Compound, System, Theory, Remark, Enthalpy relative to the separated reactants at 298 K [kJ mol⁻¹]
product-side complex on the gas-phase silylation pathway from Co(CH2CHCH2)(CO)3 + SiHCl3 to Co(SiCl3)(CO)3 + CH3CHCH2, calculated as a singlet, PBE0-D3(BJ)//ωB97X-D3(BJ), not checked against measurements, -92.1
reactant complex of the gas-phase protolysis TaH3Cp2 + HI → TaH2Cp2I + H2, calculated as a singlet, r²SCAN-D4//ωB97X-D3(BJ), not checked against measurements, -34.5
the reactant complex of the gas-phase reaction HfCl4 + Si(OH)3(Si(OH)3) → Hf(Si(OH)3)Cl3 + SiCl(OH)3, "singlet; second reactant: a molecular model of an oxygen vacancy, which is an Si-Si bond; surface modeled: silica", ωB97M-V//ωB97X-D3(BJ), not checked against measurements, -138.9
pre-reactive complex in the gas-phase reaction of PtF6 with CH3C(O)OH forming Pt(CH3C(O)O)F5 and HF, S = 1, ωB97M-V//ωB97X-D3(BJ), not checked against measurements; strong spin-orbit coupling is left out, -138.5
reactant complex (RC) for the ligand-exchange reaction WO(CH3)3Cl + Al(CH3)3 → WO(CH3)4 + Al(CH3)2Cl in the gas phase, calculated as a singlet, ωB97M-V//ωB97X-D3(BJ), not checked against measurements, -55.6
intermediate in the gas-phase ligand metathesis Sc(CH3)Br2 + Al(CH3)3 → Sc(CH3)2Br + Al(CH3)2Br, "spin singlet, original and newly formed bonds coexisting", ωB97M-V//ωB97X-D3(BJ), not checked against measurements, -136.0
product complex of the gas-phase protolysis Ru(acac)2(CO)2 + HI → Ru(acac)I(CO)2 + Hacac, "singlet; Hacac: acetylacetone (enol), acac: acetylacetonate", ωB97M-V//ωB97X-D3(BJ), not checked against measurements, -76.6
"reactant complex (RC) of WO2Cl2 + HN(CH3)2 → WO2(N(CH3)2)Cl + HCl, a gas-phase protolysis", calculated as a singlet, ωB97M-V//ωB97X-D3(BJ), not checked against measurements, -106.6
the reactant complex of the gas-phase protolysis ScCp2Cl + HCOOH → Sc(HCOO)CpCl + CpH, singlet, PBE0-D3(BJ)//ωB97X-D3(BJ), not checked against measurements, -109.4
intermediate of the gas-phase ligand exchange Ti(CH3)2Cp2 + AlH3 → TiH(CH3)2Cp + AlH2Cp, "spin singlet, original and newly formed bonds coexisting", PBE0-D3(BJ)//ωB97X-D3(BJ), not checked against measurements, -17.5
reactant complex (RC) for the ligand-exchange reaction WH(O)2Cl + AlH3 → WH2(O)2 + AlH2Cl in the gas phase, calculated as a singlet, r²SCAN-D4//ωB97X-D3(BJ), not checked against measurements, -122.6
pre-reaction complex of Co(acac)2 with HN(CH3)2 in the gas-phase protolysis giving Co(N(CH3)2)(acac) and Hacac, "quartet; Hacac: acetylacetone (enol), acac: acetylacetonate", PW6B95-D3(BJ)//ωB97X-D3(BJ), not checked against measurements, -51.4